ordered Ta₀.₅Nb₀.₅N (Imm2), (001)-plane biaxial strain: +2.4%; DFT-r2SCAN; maximum first-shell bond length around nitrogen: 2.275 Å; strain along the (001) plane normal: -1.219 %
tetragonal dimolybdenum nitride, uniaxial strain ε = +2.4% along [110]; vdW-DF-cx; density of states within about 0.2 eV of the Fermi energy: 0.705 states/eV per atom
C4H9N7 (P21/m); PBEsol+D3(BJ) (remark: doubtful); conduction-band effective mass: 2.26 m_0
CoMn (P3m1), (101̄0)-plane biaxial strain: +2.4%; r2SCAN-L; density of states within about 0.2 eV of the Fermi energy: 1.139 states/eV per atom; mean magnitude of the group velocity on the Fermi surface: 2.708 10⁵ m/s; DOS spin polarization near EF: -19.82 %; largest single-site spin moment (m_max): 1.570 μB
YZnIn (P6₃/mmc); PET-MAD-S 1.6 (machine-learned potential); mean atomic volume: 23 Å3/atom
Mn₂FeSi (I4/mmm); DFT (LDA); bulk modulus: 270 GPa
U₂CoPtGa (Pmc2₁); PET-OMat-S (machine-learned potential); bulk modulus: 132 GPa
Gd₂Sc₂O (P4/mmm), pressure: 8 GPa; DFT-PBEsol; mean atomic volume: 19 Å3/atom
Zr₃Pd₂Si₄ (C2/m); DFT-PBEsol; density of states within about 0.2 eV of the Fermi energy: 0.370 states/eV per atom
Sc4PSeS2 (P2/m), +1% biaxial strain in the (100) plane; PET-OMat-S (machine-learned potential); total energy per atom referenced to zero strain: 1.651 meV atom⁻¹; average in-plane stress (σxx + σyy)/2 (tensile > 0): 1.390 GPa
Sr₂Cu₂CoO₂Se₂ (I4/mmm); DFT-PBEsol; total magnetic moment per atom: 0.2 μ_B/atom
Sr5N2Se2 (C2/m), -3% biaxial strain in the (001) plane; DFT-PBEsol; mean atomic volume: 25 Å3/atom